## orthorhombic Pb2S3Sn [Immm, #71], starting from the Immm structure
HSE06 results
computed band gap E_g: 0.41 eV

## trigonal HfS6Zr2 [P-3m1, #164]
LAK results
remark: doubtful: it includes the strain energy of another functional's geometry
ΔE_f: -1.47 eV/atom

## tetragonal Al4CuIr5 [P4/mmm, #123]
rMS-RPBEl results
density of electronic states g(E) within roughly 0.2 eV on either side of the Fermi level: 0.284 states/eV per atom

## orthorhombic CHf4O [Pmm2, #25]
MACE-MPA-0 (machine-learned potential) results
cell volume per atom: 15.8 Å^3/atom

## cubic CHf3Mg [Pm-3m, #221]
HSE06 results
density of electronic states g(E) within roughly 0.2 eV on either side of the Fermi level: 0.332 states/eV per atom

## trigonal AlF6NiTl [P312, #149], biaxially strained by +3.6% in the (0001) plane
MACE-MPA-0 (machine-learned potential) results
cell volume per atom: 16.9 Å^3/atom

## triclinic C26H12Se8 [P-1, #2]
vdW-DF-cx results
remark: doubtful: it includes the strain energy of another functional's geometry
ΔE_f: 0.27 eV/atom

## Ca2Au5Al2 [P4/mmm]
r2SCAN results
remark: doubtful
density of electronic states g(E) within roughly 0.2 eV on either side of the Fermi level: 0.419 states/eV per atom

## tetragonal PdTa4 [I4/m, #87]
TM results
density of electronic states g(E) within roughly 0.2 eV on either side of the Fermi level: 0.870 states/eV per atom

## trigonal Ge2HfZr2 [P3m1, #156]
MS1 results
remark: doubtful: it includes the strain energy of another functional's geometry
ΔE_f: -0.27 eV/atom

## hexagonal Cu5Hg [P-62m, #189]
r2SCAN results
calculated density: 11.02 g/cm³
mean NN distance: 2.575 Å
a: 4.606 Å
unit-cell parameter c: 4.253 Å
average of the 12 shortest interatomic distances from the Hg site: 2.685 Å

## Ba2Au3Sn4As [P-4m2]
vdW-DF-cx results
ΔE_f: -0.63 eV/atom